Calculated properties

## α-Al2O3 (R-3c), Tc on Al's site, net spin 2 μB at charge 0 and 1 μB at charge -1
hybrid DFT (HSE06) results
mass-weighted structural difference ΔQ = (Σ mi ΔR_i²)^½ between charge states 0 and -1: 1.00 amu^½ Å
largest single-atom relaxation between charge states 0 and -1: 0.08 Å

## gaseous BMe3(thf), name: trimethyl(tetrahydrofuran)boron
CCSD(T)//ωB97X-D3(BJ) results
remark: not checked against measurements
IE_v: 9.58 eV
adiabatic IP: 8.04 eV

## H solute at the fcc Al Σ3 (111)[1-10] STGB (coherent twin), solute in interstitial positions, 2.89 per nm² of boundary area
DFT (r2SCAN) results
remark: the solute's site lies off the boundary plane
minimum H-Al internuclear distance: 1.82 Å
segregation-induced normal expansion of the grain boundary, relative to the undecorated boundary: 0.01 Å

## single Fe atom adsorbed on clean AlN(10-10)
r2SCAN+rVV10 results
remark: this method missed its lab check on barriers; a lower route may have been missed
Ea for hopping along the fast-diffusion direction: 0.333 eV

## gas-phase reaction TaBr5 + CH3CH2OH → Ta(CH3CH2O)Br4 + HBr
ωB97X-D3(BJ) results
ΔS‡(298 K, 1 bar) relative to separated reactants on the singlet surface: -165.4 J/(mol K)
zero-point energy correction to the activation enthalpy from separated reactants (singlet pathway): -10.9 kJ/mol

## bare Pd(111), C atom (bonded to 2 O and C) of intact adsorbed acetic acid, coverage 0.95 per nm²
PBEsol ΔSCF on r2SCAN+rVV10 geometries results
remark: not checked against measurements
EB(C 1s) + Φ(adsorbate-free surface) − EB(C 1s, C bonded to 2 O and C in AcOH gas): -2.17 eV

## Zn_6 on hydroxylated monoclinic HfO2(-111), terminal OH density 2.3 nm⁻², bridging OH density 2.3 nm⁻², no chemical reaction with the support
HSE06+D3(BJ)//r2SCAN+rVV10 results
remark: the same calculation in r2SCAN+rVV10 missed its lab check; the flat form may be barely stable, or a saddle; the flat form isn't level
energy of the non-flat (heaped or upright) geometry referenced to the flat-lying geometry: -0.39 eV

## H2O2 adsorbed on the (111) surface of Ir precovered with 2.5 Me-amd per nm², 1.61 nm² cell, Me-amd: N,N'-dimethylacetamidinate
r2SCAN+rVV10//rev-vdW-DF2 results
remark: the same calculation in rev-vdW-DF2 missed its lab check on clean surfaces; the clean surface's cell may differ in width; it binds differently on the clean surface
adsorption energy penalty vs. the clean surface (positive = weaker binding): -0.10 eV